Calculated properties

| Crystal | Functional | Remark | Energy barrier for passing through the monolayer from its lowest-energy site [eV] |
|---|---|---|---|
| one Mo atom on free-standing monolayer 1H-WS2 with a vacancy of one W and all its six S neighbours | RPBE on r2SCAN+rVV10 geometries | not checked against measurements; the empty opening is metastable; assumes that the spin changes freely; leaving the opening costs more | 0.27 |
| V single atom on free-standing 1H-phase MoS2 monolayer with one Re dopant occupying one Mo site | RPBE on r2SCAN+rVV10 geometries | not checked against measurements; assumes that the spin changes freely; a lower state that displaces an atom of the sheet isn't counted | 2.05 |
| one Sr atom on free-standing pristine monolayer 1H-MoS2 | rev-vdW-DF2 on r2SCAN+rVV10 geometries | not checked against measurements; assumes that the spin changes freely | 7.56 |